Computed values

orthorhombic CsAuTe (space group No. 51) (temperature: 600, doping: 20) was studied in a relaxation time of 10 fs in r²SCAN with spin-orbit coupling, where its doping-optimized n-type power factor at 600 K for a 10 fs scattering time equals 9.2 μW/(cm K²) and its (S²σ)_max for hole doping (CRTA, τ = 10 fs, T = 600 K) equals 12.3 μW/(cm K²).
rhombohedral SrSiH₆ (space group No. 166) was studied in HSE, where its computed energy gap equals 2.97 eV.